Calculated properties

LaNi₂Ga₂ (space group I4/mmm) | r2SCAN meta-GGA | electrons per atom (filled shells, La 5d) 2.2 | band centre from the Fermi level (filled shells, La 5d) -2.43 eV | electrons per atom (filled shells, La 4f) 0.2 | band centre from the Fermi level (filled shells, La 4f) -1.57 eV | electrons per atom (filled shells, Ni 3d) 8.8 | band centre from the Fermi level (filled shells, Ni 3d) -1.82 eV
NaLiOsBr₆ (space group P3̄1c), recoil-free γ-ray resonance absorption by osmium-189 | r2SCAN+rVV10 | isomer shift against a source of ¹⁸⁹Ir (Os) 1.11 mm/s
TlSrFe₂Cl₈ (space group C2/m) | r2SCAN+U+rVV10 | net moment 0.75 μB/atom
RbCuAl(PO₄)₂ (space group P2₁/c) | r2SCAN meta-GGA | hole mass (along [101]) 9.4 m_e
Nb₃Zn₃C (space group Fd3̄m) | r2SCAN meta-GGA | volume 14.4 Å³/atom
BaCe₂CuSe₅ (space group I4/mcm) | r2SCAN+rVV10 | nearest neighbours (Cu–Se) 2.37 Å | nearest neighbours (Ce–Se) 2.87 Å | nearest neighbours (Ba–Se) 3.46 Å
Ti2OF5 (space group P3221) | r2SCAN+U | net moment 0.12 μB/atom
MgGa₆Al₅ (space group C2/m) | r2SCAN meta-GGA | interband ε2 (0.5 eV) 219 | interband ε2 (0.75 eV) 104 | interband ε2 (1 eV) 82 | interband ε2 (1.25 eV) 67 | interband ε2 (1.5 eV) 41 | interband ε2 (2 eV) 18
Au2GaSb (space group R3m), 121Sb Mössbauer spectrum | r2SCAN meta-GGA | isomer shift against InSb (Sb) -2.33 mm/s | quadrupole coupling (Sb) 0.93 mm/s | field gradient Vzz (Sb) -2.12 ×10²¹ V/m² | field gradient's asymmetry (Sb) 0.00
SrBi₂Cu₂O₄Te₂ (space group I4/mmm) | r2SCAN+rVV10 | states at Fermi level with spin-orbit coupling 0.30 per eV per atom
Sr2InHfO6 (space group P21/c) | r2SCAN meta-GGA | elastic constant (C44) 59.9 GPa | elastic constant (C55) 53.1 GPa | elastic constant (C66) 68.5 GPa | elastic constant (C15) 0.7 GPa | elastic constant (C25) -3.3 GPa | elastic constant (C35) 2.3 GPa
TaGa₂Al (space group I4/mmm) | r2SCAN meta-GGA | permittivity at 633 nm (ε1) 17 | permittivity at 633 nm (ε2) 24
CaCuGaGe₂ (space group I4̄m2) | r2SCAN meta-GGA | permittivity at 633 nm (ε1) 8.3 | permittivity at 633 nm (ε2) 21
Zr₆N₅ (space group C2/m) | r2SCAN meta-GGA | interband ε2 (0.5 eV) 68 | interband ε2 (0.75 eV) 51 | interband ε2 (1 eV) 41 | interband ε2 (1.25 eV) 41 | interband ε2 (1.5 eV) 37 | interband ε2 (2 eV) 23
CaMg₂WN₄ (space group Pmn2₁) | r2SCAN meta-GGA | mean Bader charge (Ca) 1.50 e | mean Bader charge (Mg) 1.70 e | mean Bader charge (W) 2.44 e | mean Bader charge (N) -1.84 e
K2MnF6 (space group P63mc) | r2SCAN+U | electrons per atom (filled shells, K 3p) 6.0 | band centre from the valence band top (filled shells, K 3p) -9.29 eV | electrons per atom (filled shells, Mn 3d) 4.6 | band centre from the valence band top (filled shells, Mn 3d) -3.08 eV | electrons per atom (filled shells, F 2p) 5.6 | band centre from the valence band top (filled shells, F 2p) -1.59 eV